DFT results

α-cristobalite SiO2(101) with 4.9 single silanols per nm², band of the bend of OH bonded to Si (mixed with the motion of the slab's own bonds; Si-O stretch of OH bonded to Si; the lower in wavenumber of 2 such; one mode per cell) at the reacting site after the step Mg-O-H* + HfCl4 → Mg-O-HfCl3* + HCl (earlier: MgCp2 binds at O-H and loses Cp as CpH, then H2O replaces the grafted group's Cp with OH, releasing CpH), 1.6 nm² cell by DFT (PBEsol) (remark: such values missed their lab check in r2SCAN+rVV10; the product may have lower forms; less sure, as it couples to atoms that were held) -> harmonic vibrational frequency 844 1/cm